Computed values

r2SCAN predicts that Gd2 In1 Ru2 (space group Immm, #71) (remark: the magnetic order is undecided) has a net moment of 2.84 μB per atom.